When Hf2GeN4 [Pnma] is calculated with r2SCAN, the volume per atom is 10.9 Å^3/atom.
When MnTe2(0001) surface [P-3m1] is calculated with r2SCAN, the γ_surf is 0.09 J/m2.
When Fr2CsSb [Fm-3m] is calculated with HSE06, the calculated smallest direct gap is 1.45 eV.
When ScAs3S6 [P21/c] is calculated with r2SCAN+rVV10, the volume per atom is 23.3 Å^3/atom.
We ran r2SCAN+rVV10 on bcc Al and found that its theoretical density is 2.77 g/cc, its cohesion energy is 3.63 eV per atom and its DOS(EF) is 0.385 per eV per atom. Measurements on Al (A1 (fcc), Fm-3m) find a cohesive energy of 329.7 kJ/mol, or 3.417 eV per atom (enthalpy of atomisation). Measurements on Al (cubic, Fm-3m) find a density of 2.7 g/cm³ (293 K).
When NaSrNbVO6 [P21] is calculated with r2SCAN, the magnetization M is 0.10 μB per atom.
When AlRhZrO5 [P-1] is calculated with r2SCAN, the volume per atom is 11.6 Å^3/atom.
We ran r2SCAN on LaCdBiO(102) surface [P4/nmm] and found that its ionization potential is 3.13 eV.
We ran r2SCAN+U on Na2FeAlMo2O10 [P3m1] and found that its magnetization M is 0.00 μB per atom.
When B20 MnSi [P213] is calculated with PBEsol, the calculated band gap is 0.00 eV. In experiments on it, the band gap is 0 eV (a metal, no gap).
We ran r2SCAN on Zr4Ta17Mn16 [I4/mmm] and found that its volume per atom is 15.3 Å^3/atom.
We ran r2SCAN on NbGeAs [P4/nmm] and found that its magnetization M is 0.00 μB per atom.
We ran r2SCAN on Zn3AuInO5 [P3m1] and found that its magnetization M is 0.00 μB per atom.
We ran r2SCAN on BiRuO3(OH)2 [Cc] and found that its volume per atom is 10.8 Å^3/atom.
When AuIn2AsTe2 [I-42m] is calculated with r2SCAN, the ΔEf is -0.35 eV per atom.
When MnRhB [Pnma] is calculated with r2SCAN, the elastic shear modulus is 90 GPa and the elastic modulus (E) is 235 GPa.
When Pd5C3Bi [Cm] is calculated with r2SCAN, the theoretical density is 10.07 g/cc, the E_hull (compound itself excluded from the hull) is 39 meV per atom, the cohesion energy is 5.16 eV per atom and the DOS(EF) is 0.32 per eV per atom.
We ran r2SCAN+rVV10 on Sb2TeS2 [R3m] and found that its volume per atom is 26.9 Å^3/atom.
When NiCoGeO4 [Imma] is calculated with r2SCAN+U, the magnetization M is 0.00 μB per atom.
We ran r2SCAN on Hg3BeS4 [Pmn21] and found that its calculated smallest direct gap is 0.81 eV.
We ran the learned potential PET-MAD, at its own relaxed structure and not DFT's on Ca2As [I4/mmm] and found that its equilibrium volume predicted by a machine-learned interatomic potential is 27.06 Å^3/atom, its MLIP formation energy (MLIP-relaxed structures) is -1.116 eV per atom and its energy relative to competing phases from a machine-learning potential at its own optimized geometries is 37 meV per atom.
We ran r2SCAN+rVV10 on Zn3Sb2P4 [P21] and found that its ΔEf is -0.19 eV per atom.
We ran r2SCAN on Ga2SiN3 [Cm] and found that its volume per atom is 10.9 Å^3/atom.
We ran r2SCAN on ZrSn2O6 [P-31m] and found that its magnetization M is 0.00 μB per atom.